First-principles data

Ca3Ir3In intermetallic (space group Cmcm) / DFT (r2SCAN) / incompressibility: 78 GPa